DFT results

Within WC, monoclinic La₂Pt₂Ga₃Ge₃ (lanthanum platinum gallium germanide) in C2, #5 (remark: doubtful: it includes the strain energy of another functional's geometry) is found to have a ΔH_mix relative to LaPtGa₃ (I4mm) and LaPtGe₃ (I4mm) of -25.46 meV/atom.
the (100) monoclinic intermetallic Ca₂Pt₂In surface in C2/c, #15 (19.3 Å film) was studied in optB88-vdW, where its calculated bandgap equals 0.00 eV.
Cr3Si-type Nb₃Rh was studied in optB88-vdW, where its density of electronic states g(E) within roughly 0.4 eV on either side of the Fermi level equals 0.955 states/eV per atom.
tetragonal Zn₂PBr in I-42d, #122 was studied in PBEsol (remark: doubtful), where its mh* (harmonic average over directions) equals 0.685 m0.
rhombohedral CdIn₄Sb₄S in R3m, #160 was studied in SevenNet-0 (machine-learned potential), where its elastic constant C44 equals 10.83 GPa, its νH equals 0.357, its polycrystalline longitudinal elastic wave velocity vl equals 3.154 km s⁻¹, its polycrystalline transverse sound velocity equals 1.489 km s⁻¹ and its Debye temperature from elastic constants equals 153.1 K.
The (001) surface of Y5InSe4 in I4/m (8.7 Å film) was studied in r2SCAN, where its WF equals 3.03 eV.
Sb substituting for Se (site 1 of 4) in In7GaSe4S4 in P1 (1 in 8) was studied in optB88-vdW (remark: doubtful), where its calculated width of the largest electronic gap close to EF equals 0.323 eV.
Within r2SCAN, a neutral C interstitial in Cu2Zn3 in Fdd2 (30-atom cell, Zn-rich) is found to have a defect formation energy of 3.35 eV.
The (001) surface of FePSe in P21/c (5.3 Å film) was studied in TM (remark: doubtful: it includes the strain energy of another functional's geometry), where its surface energy per unit area equals 1.01 J m-2.
tetragonal intermetallic Ti₄NbAl₁₁ in P4mm, #99 was studied in optB88-vdW, where its density of electronic states g(E) within roughly 0.4 eV on either side of the Fermi level equals 0.434 states/eV per atom.
The (010) surface of Ca2CdSb2 in Pnma (6.9 Å film) was studied in HISS+SOC, where its calculated bandgap equals 0.72 eV.
Within optB88-vdW, a neutral Lu vacancy in LuPtSn in P31m (27-atom cell) is found to have a density of electronic states g(E) within roughly 0.4 eV on either side of the Fermi level of 0.456 states/eV per atom.
Within r2SCAN, W substituting for Nb (next to 8 Mo and 6 Nb) in Nb4Mo5 in P-3m1 (1 in 16) is found to have a ΔE_sub of 0.20 eV.
Within WC, the (111) facet of cubic Pd₆Zn₂B (palladium zinc boride) in Fm-3m, #225 (18.3 Å film) is found to have a WF of 4.71 eV.
Within PBEsol+DMFT, a titanium dopant on a platinum site in trigonal intermetallic Pt₂Al₃ in P-3m1, #164 (1 in 18) is found to have a max. long-lived d moment (PM state) of 0.576 Bohr magnetons and a max. instantaneous d moment of 1.762 Bohr magnetons.
Ir substituting for Ge in orthorhombic MgGeN2 in Pna21 (1 in 8) was studied in r²SCAN50, where its calculated highest occupied to lowest unoccupied eigenvalue gap equals 4.492 eV, its total spin magnetic moment of the cell equals 1 Bohr magnetons and its largest on-site spin moment equals 0.514 Bohr magnetons.
CsSr2SbO5 in Immm was studied in mBJ, where its photon energy at which the absorption coefficient reaches 10 μm⁻¹ equals 5.100 eV, its reflectivity at 589 nm equals 8.403 %, its n at 589 nm equals 1.816, its imaginary refractive index (589 nm) equals 0.000, its n at 193 nm equals 1.986 and its imaginary refractive index (193 nm) equals 0.156.
A neutral C vacancy in Mn4AuC2As in P-6m2 (32-atom cell) was studied in HSE06, where its density of electronic states g(E) within roughly 0.4 eV on either side of the Fermi level equals 0.376 states/eV per atom, its spin polarization around the Fermi energy equals -17.95 %, its total spin magnetic moment of the cell equals 49.73 Bohr magnetons and its largest on-site spin moment equals 3.541 Bohr magnetons.
hexagonal Ti₆Ga₂C (titanium gallium carbide) in P-62m, #189 was studied in HSE12s, where its density of electronic states g(E) within roughly 0.4 eV on either side of the Fermi level equals 0.486 states/eV per atom.
The (110) surface of V5RhPt4 in P4/mmm (7.6 Å film) was studied in r2SCAN, where its WF equals 4.82 eV.
Sc2Pd2Ge3 in Cmcm was studied in r2SCAN, where its mean atomic volume equals 17.6 Å³/atom.
tetragonal Mg₂Cd₂Hg₄Te₃Se₅ in I4mm, #107 was studied in mBEEF, where its density of electronic states g(E) within roughly 0.4 eV on either side of the Fermi level equals 0.370 states/eV per atom.
A neutral N interstitial in KBaTa2O6 in Fm-3m (30-atom cell) was studied in r2SCAN, where its displacement d_max of the most displaced host atom equals 0.822 Å.
The neutral aluminum vacancy (site 1 of 6) in triclinic Al₃PAsSb in P1, #1 (48-atom cell) was studied in r2SCAN, where its average nearest-neighbor outward relaxation at the defect site equals -0.010 Å and its displacement d_max of the most displaced host atom equals 0.169 Å.